Computed values

Calculations on a Sb-for-Bi substitution (Sb_{Bi}) in rhombohedral bismuth triselenide (R3̄m, no. 166) (each chemical potential set to the energy per atom of the pure element) with r2SCAN+rVV10 with HSE06 band edges (remark: not checked against measurements) yield a ΔHf (EF = E_VBM + Eg/2) of 0.41 eV and a lowest-formation-energy charge state at midgap of 0.00 e.
With r2SCAN with HSE06 band edges, we obtain for a Sn-for-Ti substitution (Sn_{Ti}) in rhombohedral barium titanium oxide (R3m, no. 160) (each chemical potential set to the energy per atom of the pure element) (remark: not checked against measurements) a ΔHf (EF = E_VBM + Eg/2) of 4.77 eV and a lowest-formation-energy charge state at midgap of 0.00 e.
With r2SCAN with HSE06 band edges, we obtain for Fe on Si's site in Si2CN4 (Aea2) (with the pure elements as reservoirs) (remark: not checked against measurements) a ΔHf (EF = E_VBM + Eg/2) of 3.49 eV and a lowest-formation-energy charge state at midgap of -1 e.
With HSE06, we obtain for a Ta-for-Mg substitution (Ta_{Mg}) in ordered Mg₀.₅Zn₀.₅Se (P4̄m2, no. 115) (ordered structure, atoms exchanged with the bulk elements) (remark: a hybrid suits this metal reservoir poorly; not checked against measurements) a ΔHf (EF = E_VBM + Eg/2) of 3.16 eV, a lowest-formation-energy charge state at midgap of 1 e, a formation energy at the VBM for charge state +3 of -0.13 eV, a formation energy at the VBM for charge state +2 of 0.42 eV, a formation energy at the VBM for charge state +1 of 1.69 eV and a formation energy at the VBM for charge state 0 of 4.48 eV.
With r2SCAN with HSE06 band edges, we obtain for a Sb-for-Ga substitution (Sb_{Ga}) in ordered Ga₀.₇₅Al₀.₂₅P (P4̄3m, no. 215) (ordered structure, atoms exchanged with the bulk elements) (remark: not checked against measurements) a ΔHf (EF = E_VBM + Eg/2) of 2.98 eV and a lowest-formation-energy charge state at midgap of 1 e.
Calculations on Br on N's site in Al7BN8 (Cm) (an ordered alloy, on the 2a site with 1 B + 3 Al neighbours at a mean 1.83 Å, with the pure elements as reservoirs) with r2SCAN with HSE06 band edges (remark: a lower state may be missing; not converged with the cell's size; not checked against measurements) yield a ΔHf (EF = E_VBM + Eg/2) of 4.58 eV and a lowest-formation-energy charge state at midgap of 2 e.
Calculations on Zr on Al's site in InAl3As4 (P-43m) (an ordered alloy, with the pure elements as reservoirs) with r2SCAN with HSE06 band edges (remark: not checked against measurements) yield a ΔHf (EF = E_VBM + Eg/2) of 0.61 eV and a lowest-formation-energy charge state at midgap of 1 e.
With r2SCAN with HSE06 band edges, we obtain for Co at an interstitial site (Coᵢ) in ordered AlSb₀.₁₂₅As₀.₈₇₅ (F4̄3m, no. 216) (ordered structure, atoms exchanged with the bulk elements) (remark: a lower state may be missing; not checked against measurements) a ΔHf (EF = E_VBM + Eg/2) of 1.39 eV and a lowest-formation-energy charge state at midgap of 1 e.
Calculations on a Re-for-Sb substitution (Re_{Sb}) in BiSbTe₃ (P2/m, no. 10) (ordered structure, atoms exchanged with the bulk elements) with HSE06 (remark: an unsure finite-size correction; a hybrid suits this metal reservoir poorly; not checked against measurements) yield a ΔHf (EF = E_VBM + Eg/2) of 1.49 eV, a lowest-formation-energy charge state at midgap of 1 e, a formation energy at the VBM for charge state +1 of 1.17 eV and a formation energy at the VBM for charge state 0 of 1.63 eV.
Calculations on a La-for-Mo substitution (La_{Mo}) in 2H-molybdenum ditelluride (P6₃/mmc, no. 194) (each chemical potential set to the energy per atom of the pure element) with r2SCAN+rVV10 with HSE06 band edges (remark: not checked against measurements) yield a ΔHf (EF = E_VBM + Eg/2) of -0.25 eV and a lowest-formation-energy charge state at midgap of -1 e.
Calculations on a Ca-for-Ge substitution (Ca_{Ge}) in α-germanium monoselenide (Pnma, no. 62) (each chemical potential set to the energy per atom of the pure element) with HSE06 (remark: not checked against measurements) yield a ΔHf (EF = E_VBM + Eg/2) of -3.36 eV, a lowest-formation-energy charge state at midgap of 0.00 e and a formation energy at the VBM for charge state 0 of -3.36 eV.
Calculations on a vanadium-for-Ge substitution in rutile germanium oxide (P4₂/mnm, no. 136) (each chemical potential set to the energy per atom of the pure element) with rev-vdW-DF2 with HSE06 band edges (remark: not checked against measurements) yield a ΔHf (EF = E_VBM + Eg/2) of -2.15 eV and a lowest-formation-energy charge state at midgap of 0.00 e.